| Formula | Symmetry | Functional | Theoretical minimum vertical band gap [eV] |
|---|---|---|---|
| SrCaNCl | P6₃mc | HSE12s | 3.372 |